First-principles data

SnGeC2 (space group No. 186) | PBEsol | electron effective mass: 0.15 mₑ
AlScB2N4 (space group No. 156), superlattice with 1/1 periodicity | LDA | electron effective mass: 1.14 mₑ
Ga2InN3 (space group No. 44) | PBEsol+D3(BJ) | electron effective mass: 0.07 mₑ
wurtzite ZnSe (space group P63mc) | BLYP+D3 | electron effective mass: 0.10 mₑ [observed: ZnSe (F-43m): electron mass = 0.134 m_e]